With r2SCAN+SOC, we obtain for Ni8Ga (space group I4/mmm) a magnetic anisotropy constant of -0.49 MJ/m³ and a magnetic anisotropy energy of -0.037 meV per magnetic atom.